DFT results

DFT-HSE06 predicts that Be2ZnCdSTe3 in C2 has a D_calc of 5.162 g cm⁻³, an average nearest-neighbor distance ⟨dNN⟩ of 2.460 angstrom, a unit-cell edge length a of 8.126 angstrom, a cell length b of 23.51 angstrom, a c of 5.779 angstrom and a conventional-cell β of 134.6 deg.